Computed values

MACE-MPA-0 (machine-learned potential) run on Nb5Mn in No. 65 finished: volume = 17.1 Å³/atom
PBEsol run on 15R-SiC, at 15 GPa finished: static permittivity = 10.3; vs lab value: SiC (15R, R3m) at ambient pressure: static permittivity = 9.66 (in the basal plane, 300 K)
PET-MAD-S 1.6 (machine-learned potential) run on MgZn3Se4 in P-43m finished: volume = 23.6 Å³/atom
RPA@r2SCAN run on MgHfIrAl in No. 216 finished: energy of formation = -0.53 eV/atom
PBEsol run on ScCuNiSn in No. 216 finished: volume = 15.2 Å³/atom
r²SCAN run on Cd3SeTe2 in No. 156 finished: volume = 33.0 Å³/atom
LDA run on HfNb2S6 in No. 162 finished: volume = 18.3 Å³/atom
HSE06 run on YAuP in P-6m2 finished: calculated band gap = 0.00 eV
GLLB-SC run on ZnTiN2 in No. 122 finished: hole mass (harmonic mean over directions) = 1.046 m_e
MACE-MPA-0 (machine-learned potential) run on W2Ni6Mg3Zn in I4mm finished: energy of formation = -0.09 eV/atom
HLE17 run on Mg2CuGaSe4 in I-42m finished: calculated band gap = 1.82 eV
PBEsol+DMFT run on WCr2 in No. 69 finished: largest lasting moment of a d shell in the paramagnet = 0.115 μB, largest instantaneous moment of a d shell = 1.899 μB, mass enhancement of the quasiparticles = 1.192
HISS run on HfSn2 in Cmcm finished: lowest optical phonon at the zone centre (negative if imaginary) = 63.19 cm⁻¹
PET-OMat-S (machine-learned potential) run on Sc4TiVPd6 in No. 12 finished: shear modulus (Hill average) = 26.27 GPa, Young's modulus (Hill average) = 73.01 GPa, highest zone-centre vibration of the computed cell = 237.2 cm⁻¹, Poisson's ratio (Hill average) = 0.390, longitudinal speed of sound in a polycrystal = 4.464 km/s, transverse speed of sound in a polycrystal = 1.898 km/s
rVV10 run on Zr3S2Se4 in No. 146, +2% uniaxial strain along [0001] finished: calculated band gap = 0.50 eV
r2SCAN+rVV10 run on Zn2Hg2SeS3 in P1, on the lattice of Zn2Cd2SeS3 finished: calculated band gap = 0.76 eV
PBEsol run on Sr5S4Se in No. 12 finished: volume = 27.2 Å³/atom
SOGGA run on Hf3TaCN3 in Pm-3m (remark: without LO-TO splitting) finished: top optical phonon = 613 cm-1
PBEsol run on zinc-blende AlP in No. 216 (remark: without LO-TO splitting) finished: top optical phonon = 434 cm-1; vs lab value: zone-centre TO phonon = 13.2 THz, or 440.3 cm⁻¹
BEEF-vdW run on Sn2Si3Ge3 in No. 6, +2% uniaxial strain along [001] finished: volume = 25.8 Å³/atom
LDA run on AuGaSSe in No. 186 finished: density of states within about 0.2 eV of the Fermi level = 0.693 states/eV per atom
r²SCAN run on CsNa2InCl6 in No. 146 (remark: without LO-TO splitting) finished: top optical phonon = 271 cm-1
N12 run on VMnAs in No. 129 finished: energy of formation = -0.45 eV/atom
PET-OMAD-S (machine-learned potential) run on Sc2RuNi in No. 225 finished: volume = 15.5 Å³/atom